First-principles data

Formula; Symmetry; Theory; Volume [Å^3/atom]
monoclinic SrCoSb2S5; P2_1/m; r2SCAN meta-GGA; 24.8
orthorhombic CuGe2O5; Pmma; r²SCAN+rVV10; 9.7